Calculated properties

crystal & theory & remark & calculated insulator band gap [eV] \\
\hline
amorphous Ti0.8Hf0.2O2 on monolayer WSe2 & dielectric-dependent PBE0 & a learned potential made the glass; this method failed its lab check & 4.806 \\
Y0.6Dy0.4O1.29N0.14 gate dielectric on GaN & dielectric-dependent PBE0 & a learned potential made the glass; 4f levels left out & 4.084 \\
PO2.14N0.24 gate dielectric on WS2 monolayer & dielectric-dependent PBE0 & a learned potential made the glass; this method failed its lab check & 8.677 \\
Y2O3 gate dielectric on SiGe3 & dielectric-dependent PBE0 & a learned potential made the glass; this method failed its lab check & 5.463 \\